DFT results

crystal & symmetry & case & functional & unit-cell edge length a [Å] & lattice constant c [Å] & average nearest-neighbor distance at the 3-coordinate dopant site [Å] & per-atom volume change ΔV/V$_0$ [%] \\
\hline
Mo$_2$S$_2$SeTe & P3m1, No. 156 & selenium-site bismuth (Bi$_{Se}$) (site 1 of 2), 1 in 6 & rVV10 & 3.347 & 26.34 & 2.908 & 1.176 \\